5-layer stack of BN in Ab Ca Ab Ba Ab stacking, sites lettered from the bottom, anions in capitals
functional: rev-vdW-DF2 with spin-orbit coupling
remark: not checked against measurements
atom-averaged electrostatic potential of layer 2 minus that of layer 1 (counting from the bottom): -103.1 mV
atom-averaged electrostatic potential of layer 3 minus that of layer 2 (counting from the bottom): 136.0 mV
atom-averaged electrostatic potential of layer 4 minus that of layer 3 (counting from the bottom): 2.9 mV
atom-averaged electrostatic potential of layer 5 minus that of layer 4 (counting from the bottom): -28.4 mV

AbA/BaB/AbA/BaB-stacked 4-layer MoS2, sites lettered from the bottom, anions in capitals
functional: LDA
remark: not checked against measurements
atom-averaged electrostatic potential of layer 2 minus that of layer 1 (counting from the bottom): 12.9 mV
atom-averaged electrostatic potential of layer 3 minus that of layer 2 (counting from the bottom): 0.0 mV
atom-averaged electrostatic potential of layer 4 minus that of layer 3 (counting from the bottom): -12.9 mV

multilayer WSe2 with 6 layers in AbA–BcB–AbA–BcB–AbA–BcB registry, sites lettered from the bottom, anions in capitals
functional: optB86b-vdW
remark: not checked against measurements
atom-averaged electrostatic potential of layer 2 minus that of layer 1 (counting from the bottom): -39.5 mV
atom-averaged electrostatic potential of layer 3 minus that of layer 2 (counting from the bottom): 48.2 mV
atom-averaged electrostatic potential of layer 4 minus that of layer 3 (counting from the bottom): -48.0 mV
atom-averaged electrostatic potential of layer 5 minus that of layer 4 (counting from the bottom): 48.0 mV
atom-averaged electrostatic potential of layer 6 minus that of layer 5 (counting from the bottom): -57.6 mV

4-layer stack of InSe in AbbA BccB AbbA BaaB stacking, sites lettered from the bottom, anions in capitals
functional: LDA
remark: not checked against measurements
atom-averaged electrostatic potential of layer 2 minus that of layer 1 (counting from the bottom): 1.8 mV
atom-averaged electrostatic potential of layer 3 minus that of layer 2 (counting from the bottom): 15.3 mV
atom-averaged electrostatic potential of layer 4 minus that of layer 3 (counting from the bottom): -22.0 mV

AbA-BaB-AbA polytype of 3-layer WS2, sites lettered from the bottom, anions in capitals
functional: LDA
remark: not checked against measurements
atom-averaged electrostatic potential of layer 2 minus that of layer 1 (counting from the bottom): 11.8 mV
atom-averaged electrostatic potential of layer 3 minus that of layer 2 (counting from the bottom): -11.8 mV

a 4-layer stack of H-MoTe2 in AbA CaC AbA BcB stacking, sites lettered from the bottom, anions in capitals
functional: HSE06 on r2SCAN+rVV10 geometries
remark: not checked against measurements
atom-averaged electrostatic potential of layer 2 minus that of layer 1 (counting from the bottom): 57.1 mV
atom-averaged electrostatic potential of layer 3 minus that of layer 2 (counting from the bottom): -51.1 mV
atom-averaged electrostatic potential of layer 4 minus that of layer 3 (counting from the bottom): -59.3 mV